a-SiO<sub>2</sub> with a surface OH coverage of 4.1 per nm², reaction Ru(C6H6)(chd) → Ru(C6H6)* + chd (with further changes of bonds; Ru(C6H6)(chd) = (benzene)(1,3-cyclohexadiene)ruthenium), 1.45 nm² surface unit cell
functional: ωB97M-V//r²SCAN+rVV10
remark: r2SCAN+rVV10 missed its lab check on barriers; a lower path may exist; one patch of a glass that a learned potential made; other bonds change too; the products lie above the transition state; the slab has a lower form
reaction barrier from the adsorbed state: 1.90 eV
ΔE‡ relative to the separated reactants: 0.74 eV

H-covered Si(001)-2×1, reaction SnH4(g) + H* → SnH3* + H2(g) (exchange with a surface group; the molecule's Sn atom gives one of its own H atoms to the leaving group, and takes the surface's) at a surface Si atom, 2.36 nm² cell
functional: rev-vdW-DF2//r²SCAN+rVV10
remark: not checked against measurements
energy barrier measured from the adsorbed state: 1.88 eV
ΔE<sub>TS</sub> with reactants at infinite separation as reference: 1.66 eV
E<sub>a</sub>,rev (from adsorbed products): 2.20 eV
energetic span of the reaction path, desorption included (largest rise from any state to a later one): 1.88 eV